Calculated properties

r²SCAN gives La5Y11O24 in P1 a ΔHf of -3.79 eV per atom.

r²SCAN predicts that YScB12 in P4/mmm has a ΔHf of -0.36 eV per atom.